* ordered Hf0.5Zr0.5O2 (#7), C_O-Si_Hf associate, polar orthorhombic phase, Hf and Zr in alternate (001) planes, charge -1, spin 1/2, on the O site with 2 Hf and 2 Zr at a mean 2.19 Å, about C1 symmetry, nucleus: O with 2 Zr at 2.03 to 2.12 Å and 1 Hf at 2.04 Å, 2.48 Å from the atom with the most spin: r2SCAN on HSE06 geometries (remark: this charge is never the stable one) e²qQ/h for ¹⁷O -0.95 MHz, N↑ − N↓ in the atom's Voronoi cell 0.066 electrons
* uncovered (110) surface of TiO2 with the rutile structure, ordered monolayer of the thiol C12H23F3S (R-SH → RS* + H*, R = 12,12,12-trifluorododecyl, H* on a surface anion), 3.49 × 10¹⁴ molecules/cm², 2 per cell: rev-vdW-DF2 (remark: this kind of calculation missed its lab check; sensitive to the slab's thickness) monolayer thickness (top atom of the uncoated surface to top atom of the molecules, excluding H) 11.4 Å
* Hf2Si2O5N2 with an amorphous structure, reaction Si-N + HCl → Si-Cl + H-N of one molecule with one Si-N bond, attack at Si bearing 2 O and 2 N, one 1.72 Å bond chosen as representative, leaving N attached to 3 Si with its other bonds 109° and 128° from it: PBE0-D3(BJ) on r2SCAN+rVV10 geometries (remark: a learned potential made the glass; the attacked bond doesn't fully break) theoretical E_LUMO − E_HOMO at Γ for the TS cell 5.08 eV, theoretical E_g (supercell, Γ, product state) 5.03 eV
* antimony-doped AlN, hexagonal BN-like polymorph with planarity enforced, 4.17% cation-site doping, σ = 0, single SQS configuration, Al46Sb2N48: r2SCAN+rVV10 (remark: the same calculation in HSE06 missed its lab check) theoretical bandgap (counting any defect levels) 1.78 eV
* interstitial N2 in a-InGaZnO with In:Ga:Zn = 4:2:3, mean over near-void sites: r2SCAN (remark: a learned potential made the glass; not checked against measurements; a lower hop is often missed; one hop doesn't show how mobile it is) minimum E_a for one intersite jump of N2 (q = 0) 1.91 eV
* MoSi2(110) surface step SiH2CH3(a) → SiHCH3(a) + H(a) (tetragonal phase, Mo/Si-terminated): rev-vdW-DF2 (remark: not checked against measurements) Δ_rE for separately adsorbed species -0.30 eV
* a-InZnO (In:Zn = 2:1), O atom (neighbours In at 2.09 Å (which has 4 O), In at 2.17 Å (6 O), In at 2.24 Å (6 O), In at 2.31 Å (6 O)), defect-free, melt-quenched sample 1, broadened by 1 eV, energy scale aligned to the experimental peak of ZnO: r2SCAN with a full core hole (remark: such values missed their lab check; a learned potential made the glass) O K-edge onset energy (σ = 0.25 Mb) 531.45 eV, absorption-weighted mean photon energy ⟨E⟩ at the O K edge from 528 to 548 eV 538.17 eV, oxygen K-edge absorption peak energy (1st of 2 peaks) 533.3 eV, absorption peak position E_peak at the O K edge (peak 2 of 2) 537.7 eV
* gas-phase dissociative ionization e⁻ + BMe2(SiMe3) → BMe(SiMe3)⁺ + CH3 + 2 e⁻: B2GP-PLYP-D3(BJ)//ωB97X-D3(BJ) (remark: not checked against measurements) thermodynamic threshold (T = 0 K) 10.08 eV
* h-boron nitride (#194), Mg_B-Si_B associate, at the measured lattice, charge +1, spin 1/2, about C1 symmetry, nucleus: N with 2 B at 1.43 to 1.44 Å and 1 Mg at 2.00 Å, with the most spin: DD-PBE0 on HSE06 geometries isotropic part of the nitrogen-14 hyperfine tensor 45.1 MHz, ¹⁴N anisotropic hyperfine constant b (A∥ = a + 2b) 35.5 MHz, ¹⁴N NQCC 4.23 MHz, N↑ − N↓ in the atom's Voronoi cell 0.688 electrons
* GaN (F-43m), in tension along [110], other stresses relaxed: PBEsol (remark: not checked against measurements) nominal tensile strain at the stress maximum 25 %
* Ce-alloyed polar Pca2₁ ZrO2 with Ce on 12.5% of cation sites, (111) thin film, in-plane biaxial strain -2%, one Zr28Ce4O64 quasirandom supercell, homogeneous ferroelectric switching along the polar/spacer layer-exchange path: r2SCAN (remark: the same calculation in r2SCAN+rVV10 missed its lab check; real films switch at far lower fields) theoretical intrinsic coercivity from the steepest slope of the polarization-reversal path, forward 4.1 MV/cm, backward-switching intrinsic E_c, from the steepest gradient of the energy–polarization path 3.9 MV/cm
* a-InGaO (In:Ga = 3:1), O atom (bonded to 4 In at 2.17 to 2.25 Å), undefected host, quenched structure no. 7: r2SCAN with semicore states (remark: such values missed their lab check; a learned potential made the glass; the sign means little, as η is near 1) ¹⁷O quadrupole coupling constant (C_Q) 1.45 MHz
* the product complex of the gas-phase protolysis PtF6 + HBr → PtBrF5 + HF, triplet: ωB97M-V//ωB97X-D3(BJ) (remark: not checked against measurements; strong spin-orbit coupling is left out) enthalpy relative to the separated reactants at 298 K -192.2 kJ mol⁻¹
* a-InGaZnO (In:Ga:Zn = 2:1:2), O atom (bonded to 2 In and 1 Zn; 2.63 Å from the defect) at an O vacancy holding one H (charge +1; as H on metal; the missing O was bonded to 3 In and 1 Zn; nearest metals In at 1.8 Å, Zn at 2.0 Å, In at 2.2 Å, Ga at 3.5 Å and Zn at 3.7 Å): HSE06 on r2SCAN geometries (remark: such values missed their lab check; a learned potential made the glass; includes a lasting rearrangement of the glass) ¹⁷O quadrupole coupling constant (C_Q) 5.81 MHz
* a-GaZnO (Ga:Zn = 5:1), O atom (bonded to 3 Ga; 3.50 Å from the defect) at interstitial H (charge +1; as a hydroxyl; nearest metals Ga at 2.5 Å, Ga at 2.5 Å, Ga at 2.8 Å, Zn at 3.1 Å and Zn at 3.3 Å): r2SCAN (remark: such values missed their lab check; a learned potential made the glass) ¹⁷O quadrupole coupling constant (C_Q) 6.45 MHz, quadrupole asymmetry parameter η 0.16
* HBr* dissociation to Br* + H* on Br-precovered (7.4 nm⁻²) Si-terminated Mo3Si(110), lateral cell area: 1.35 nm²: RPBE//rev-vdW-DF2 (remark: the layer rearranges into a higher form than its reference, and a lower one may exist; it binds differently on the clean surface) difference in gas-referenced transition-state energy between the covered and clean surfaces (covered − clean) 1.43 eV
* Mo at the Σ3 (111)[1-10] symmetric tilt grain boundary in fcc Rh, one solute atom per 0.75 nm²: r2SCAN (remark: not checked against measurements; the host has moments that may be an artifact) solute segregation energy at the fracture surface, lowest-energy site of both surfaces, relative to a substitutional site in bulk Rh (negative means attraction to the surface) -0.34 eV
* hafnon (hafnium silicate), point defect Y_Hf, charge 0, spin 1/2, about C1 symmetry, nucleus: O with 1 Si at 1.66 Å and 2 Hf at 2.20 to 2.28 Å, 2.31 Å from the atom with the most spin: r2SCAN on HSE06 geometries (remark: the defect's images may have set the spin's place; in a test radical the isotropic part was over 25% off the all-electron value) isotropic ¹⁷O HFCC -59.4 MHz, anisotropic part b of the ¹⁷O hyperfine interaction (A∥ = a_iso + 2b) -52.2 MHz
* Si(111), with one F on each top Si atom, etch step (*Si)3SiF + NF3(g) → (*Si)2SiF2 + *Si(NF2) (NF3 breaking the Si-Si back bond), 1.15 nm² cell: rev-vdW-DF2//r2SCAN+rVV10 (remark: r2SCAN+rVV10 missed its lab check on barriers; a lower path may exist; a structure isn't fully relaxed; its electronic state is in doubt; the path was followed in a higher electronic state; the saddle covers only part of the step) reverse activation energy from an intermediate 1.27 eV
* hexagonal MoTe2 (2H, P63/mmc) with 6.25% Se occupancy of the Te site (1.6×10²¹ Se atoms/cm³), neutral dopants periodically arranged in the layered bulk, cell fixed to the undoped r2SCAN+rVV10 one, spin-orbit interaction omitted: LAK on r2SCAN+rVV10 geometries (remark: the same calculation in HSE06 missed its lab check) theoretical energy gap change due to doping, between the band edges of host character -0.015 eV
* vacant O site near the amorphous HfO2/monolayer WSe2 interface, 3-coordinated site (all Hf) in amorphous HfO2, 2.0 Å away from interface 1: HISS (remark: one site in one model; the defect moves or rebonds away from this site; includes a wider rearrangement of the stack; a lower structure may be missing; the same calculation in HSE06 missed its lab check) effective correlation energy U (negative for negative-U behavior), charge state +1 -0.43 eV
* zinc-blende Si0.5Ge0.5 (#216), point defect Co_Si, an ordered alloy, charge -2, spin 3/2, about Td symmetry, nucleus: Ge with 1 Co at 2.36 Å and 3 Si at 2.39 Å, 2.36 Å from the atom with the most spin, mean of 4 alike: r2SCAN on HSE06 geometries (remark: the isotropic part lacks core polarization) isotropic ⁷³Ge hyperfine constant -9.23 MHz, anisotropic ⁷³Ge hyperfine coupling constant b (A∥ = a + 2b) -0.63 MHz
* dissociation of adsorbed cyclo[CH(SiCl)CHCHCHCH] into adsorbed cyclo[CH(Si)CHCHCHCH] and adsorbed Cl on the Si-terminated (210) surface of HfSi (cell axes ordered b < c < a): rev-vdW-DF2 (remark: not checked against measurements) Δ_rE for separately adsorbed species 0.13 eV
* P at the Σ11 (332)[1-10] symmetric tilt grain boundary in fcc Cu, substituting for Cu, 3.34 solute atoms per nm²: r2SCAN smallest distance between an phosphorus atom and any copper atom 2.31 Å, d_min(P-P) 2.53 Å, net atomic charge of the P solute from Bader analysis -0.47 e, change in grain boundary normal expansion with respect to the clean boundary -0.07 Å
* Si vacancy with added H near the interface of pseudomorphic Si0.75Ge0.25 on Si(001), within Si0.75Ge0.25, 3.4 Å from interface no. 1: HSE06 (remark: one site in one model; a nearby site is lower; a lower state of another sort isn't counted; not checked against measurements) E_bind of H (isolated-atom reference, positive = stable against loss of the atom), same charge 0 with and without the atom 2.93 eV, E_bind of H (isolated-atom reference, positive = stable against loss of the atom), same charge -1 with and without the atom 3.17 eV, H BE w.r.t. isolated atom (Fermi level at Si0.75Ge0.25 VB maximum, positive = bound) 2.93 eV
* cyclo[C(O)CCH2CH2CHCCH2CH2]* → cyclo[C(O)CCHCH2CHCCH2CH2]* + H* on Pt(111): optB88-vdW//rev-vdW-DF2 (remark: the same calculation in rev-vdW-DF2 missed its lab check) reaction barrier measured from the adsorbed reactant 0.57 eV
* bond cleavage in CH3CH2I* yielding C2H5* and I* on the (0001) facet of Ru after preadsorption of 1.9 C5H4Et per nm², lateral cell area: 1.59 nm²: harmonic transition-state theory on r2SCAN+rVV10//rev-vdW-DF2 (remark: the same calculation in rev-vdW-DF2 missed its lab check on clean surfaces' barriers; any barrier to entering the layer is left out; further bonds break past the saddle) log₁₀ of the reaction probability per gas-surface collision at 300 °C, without blocking by the layer 0.0
* dissociation of adsorbed AlCl2I into AlClI* and Cl* on Al-terminated NiAl(100): harmonic transition-state theory on r2SCAN+rVV10//rev-vdW-DF2 (remark: the same calculation in rev-vdW-DF2 missed its lab check on barriers) log10(k_f/s⁻¹) at 200 °C 9.3, log10(k_f/s⁻¹) at 300 °C 10.0, log10(k_f/s⁻¹) at 400 °C 10.4, log10 of the reverse rate constant in s⁻¹ at 300 °C, per site at unit coverages 9.4, log10 of the probability of reaction per surface impingement from the gas at 300 °C 0.0
* interstitial O near the Al2O3/GaN(0001) interface, 5.4 Å into the GaN from interface 2, the N face, (000-1), of GaN against Al2O3, bonded to 4 Ga at charge +2, bonded to 2 Ga + 1 N at charge 0: r2SCAN (remark: one site in one model; shallow levels aren't counted; includes a wider rearrangement of the stack; the defect moves or rebonds away from this site) stable charge state q at E_F = E_V (GaN) 2 e, stable charge state at the CBM of GaN 0.00 e
* hexagonal pentatitanium trisilicide (#193), point defect Mg_Si: optB86b-vdW on r2SCAN geometries (remark: not checked against measurements) Mg impurity formation energy, referenced to bulk Mg and bulk Si 3.52 eV
* cubic zirconium carbide (#225), vacancy-mediated Na diffusion, substituting for Zr, as a complex with a vacant Zr site: RPBE on r2SCAN geometries (remark: not checked against measurements; activation energies built on it missed their lab check) migration energy for three-dimensional diffusion 5.37 eV, peak energy of the highest impurity–vacancy exchange step, measured from the most strongly bound impurity–vacancy pair 4.96 eV
* zinc blende ZnS with Cd on 33.3% of the cation sites, stress-free, one quasi-random Zn32Cd16S48 cell: r2SCAN+rVV10 mean Bader charge on Zn atoms 0.97 e, mean Bader charge on Cd atoms 0.93 e, mean Bader charge on S atoms -0.95 e